Simulation summary

[r2SCAN+rVV10] single nickel adatom on copper (100) subjected to 3% in-plane biaxial compression: distance to the nearest Cu atom (at its lowest site) = 2.37 Å, height above the clean surface's outermost atom (at its lowest site) = 1.63 Å, Bader charge (at its lowest site) = 0.03 e, magnitude of its Hirshfeld spin moment (at its lowest site) = 0.98 μB